Calculated properties

r²SCAN run on GeTiO4 (P321), lattice fixed to that of GeSiO4 finished: theoretical E_gap = 4.32 eV
PBE run on manganese(II) oxide (P4_2/mmc), lattice fixed to that of CuO finished: magnetic moment = 1.69 μB per atom